Within transition-state theory on r²SCAN+rVV10, the reaction [C6H4N3]* + MoCl5 → Cl* + [C6H4N3]MoCl4 at a full inhibitor layer of benzotriazole (bound by benzotriazole + OH* → C6H4N3* + H2O; 2.1 per nm²) on amorphous SiO2 with 4.1 OH per 100 Å² of surface (A = 1.45 nm², P = 10 Pa) (remark: not checked against measurements; from a constrained structure, not a true saddle; one patch of a glass that a learned potential made; the slab has a lower form; with estimated vibrations) is found to have a log10(net TOF / s⁻¹) at 250 °C, without competing reactions of -10.9, a log10(net TOF / s⁻¹) at 400 °C, without competing reactions of -8.7 and a log10(net TOF / s⁻¹) at 550 °C, without competing reactions of -7.2.
Within rev-vdW-DF2 with HSE06 band edges, Ni on Zr's site in monoclinic ZrO2 (P21/c) (with the pure elements as reservoirs) (remark: not checked against measurements) is found to have a defect formation energy with E_F halfway between the VBM and CBM of 9.06 eV and an equilibrium charge state for a mid-gap Fermi level of -2 e.